DFT results

At the PBEsol level, CdSn2O5 [Cmcm] shows a calculated lowest direct bandgap of 0.680 eV. According to PBEsol, orthorhombic ordered Ba0.5Ca0.5AgSn [Imm2] has a bulk modulus B0 of 49 GPa. According to CAM-B3LYP, orthorhombic ordered In0.75Al0.25As0.5Sb0.5 [Cmm2] (+1% uniaxial deformation along [010]) has a calculated lowest direct bandgap of 2.724 eV. At the mBEEF level, TiAg2Al [Fm-3m] shows an average DOS within approximately ±0.2 eV of the Fermi level of 0.474 states/eV per atom and an average Fermi velocity of 4.654 10⁵ m/s. At the HSE06 level, orthorhombic BAl2P3 [Immm] (remark: without LO-TO splitting) shows a highest Γ-point phonon frequency of 364 cm^-1. According to OFR2, tetragonal OsAgO4 [I-4] has a net magnetic moment μ of 0.15 μB per atom. According to PET-OMat-S (machine-learned potential), rhombohedral ordered CaS0.5Te0.5 [R3m] has a mean atomic volume of 28.1 Å³/atom. According to SevenNet-0 (machine-learned potential), monoclinic KNaZnO2 [C2/c] has a lowest q = 0 optical phonon frequency ν_opt (minus sign if imaginary) of 57.03 cm^-1. According to HSE06+D3(BJ), trigonal HfSn2S3Se3 [P3m1] has a bulk modulus B0 of 43 GPa. At the rev-vdW-DF2 level, trigonal SnInBiSe [P3m1] (remark: without LO-TO splitting) shows a highest Γ-point phonon frequency of 182 cm^-1. At the LDA level, orthorhombic Sc3As2S [Immm] (-3% (100) biaxial strain) shows a strain energy of 23.78 meV/atom and an average in-plane stress (tensile positive) of -7.205 GPa. At the r²SCAN level, rhombohedral CsRb2BiF6 [R3] (remark: without LO-TO splitting) shows a highest Γ-point phonon frequency of 434 cm^-1. According to optB88-vdW, hexagonal Nb4GeC2Sb [P-6m2] has a mean atomic volume of 15.3 Å³/atom. According to HSEsol, tetragonal BNbO4 [I-4] (in the BVO4 lattice) has a calculated bandgap energy of 6.04 eV. At the r²SCAN level, orthorhombic Lu2AlSi2 [Immm] shows a lowest q = 0 optical phonon frequency ν_opt (minus sign if imaginary) of 101.0 cm^-1. At the r2SCAN+D4 level, orthorhombic LiSb3O4Br2 [Amm2] shows a directionally averaged hole effective mass (harmonic mean) of 0.893 m0.